PBE run on ordered AlP0.2As0.8 (R3m), (11-20) face, slab thickness = 6.0 Å finished: γ_surf = 0.78 J/m2
r²SCAN+D4 run on ordered BiSbSe1.5TeS0.5 (Cm) finished: calculated bandgap energy = 0.23 eV
BLYP run on zirconium diphosphide (Pnma) finished: density of states within about 0.4 eV of the Fermi energy = 0.179 states/eV per atom
PBE run on PtMg2Si (P63/mmc), (10-10) face, slab thickness = 11.0 Å finished: E_vac − EF = 3.63 eV